Simulation summary

1. AgMgPS4 (#7): HSE calculated band gap 3.05 eV